Sc-Hf-Rh compound Sc2HfRh3 in P4/mmm; r2SCAN; per-atom electron population of the occupied Sc(3d) states 1.8; barycentre of the filled part of the Sc 3d band referenced to the Fermi energy -2.85 eV; per-atom electron population of the occupied Hf(5d) states 2.9; barycentre of the filled part of the Hf 5d band referenced to the Fermi energy -3.49 eV; per-atom electron population of the occupied Rh(4d) states 8.4; barycentre of the filled part of the Rh 4d band referenced to the Fermi energy -3.24 eV
Ba2SbS3 in Immm; r²SCAN+rVV10; interband ε2 at 3 eV 2.5; interband ε2 at 5 eV 6.9